Simulation summary

one Hf atom on free-standing monolayer InSe with one Se vacancy in the upper face, where it lands from below by r²SCAN+rVV10 (remark: this method missed its lab check; the atom pulls one of the sheet's from its place) => atom height above the monolayer mid-plane -3.13 Å
Si27C18O45H54 model of porous organosilicate glass (SiCOH) with two methyls for every three silicon atoms, reaction Si-O + NH3 → Si-NH2 + H-O of one molecule with one Si-O bond, scissile bond 1.63 Å, one site picked for low product energy, Si reaction center bound to 3 O and 1 C, departing O bound to 2 Si at 138° from the scissile bond by PBE0-D3(BJ) on r²SCAN+rVV10 geometries (remark: not checked against measurements; the glass is a bond-switching model) => relative energy ΔE of the reactant complex (free gas + empty glass = 0) -0.35 eV
In-Ga-Zn oxide (amorphous, 3:2:1 metal atomic ratio), Ga atom (bonded to 4 O at 1.81 to 1.88 Å) (the lower in coupling of 2 such), defect-free, melt-quenched sample 2 by LAK on r²SCAN geometries (remark: such values missed their lab check; a learned potential made the glass) => NQCC C_Q for Ga-71 11.8 MHz
electron attachment to an isolated NbO(NH2)3 molecule with dissociation into neutral NbO(NH2)2 and the NH2⁻ anion by PBE0-D3(BJ)//ωB97X-D3(BJ) (remark: not checked against measurements; a structure keeps a stray imaginary mode) => thermochemical threshold at 0 K 3.39 eV